Simulation summary

half-Heusler TiNiSn [F-43m] / r2SCAN shifted to the HSE06 gap / n$_{∞}$ 4.53 / high-frequency dielectric constant 20.5 / 589 nm refractive index 5.02 / threshold energy for direct absorption of 1 per micrometer 1.59 eV / calculated excess of the optical onset over the energy gap 0.99 eV / threshold energy for direct absorption of 10 per micrometer 1.59 eV
lanthanum gallium germanide (La$_{2}$GaGe$_{2}$) [C2/m] / r2SCAN / average volume of lanthanum atoms by Bader partitioning 24.1 Å3 / average volume of gallium atoms by Bader partitioning 21.6 Å3 / average volume of germanium atoms by Bader partitioning 28.3 Å3
barium gallium titanium oxide (Ba$_{3}$Ga$_{2}$TiO$_{8}$) [P-3m1] / r2SCAN / average Bader charge of Ba 1.58 e / average Bader charge of Ga 1.86 e / average Bader charge of Ti 2.35 e / average Bader charge of O -1.35 e
thallium manganese selenide (TlMnSe$_{2}$) [R-3m] / r2SCAN / free-carrier plasma energy without interband screening 3.37 eV / minimum unscreened plasma energy over polarizations 3.26 eV / lowest plasmon excitation energy 17.63 eV / absorptance averaged over the solar spectrum in the opaque limit 58 % / visible transmittance T$_{vis}$ at a film thickness of 10 nm 53 % / width of the photon-energy range with hyperbolic dispersion 0.00 eV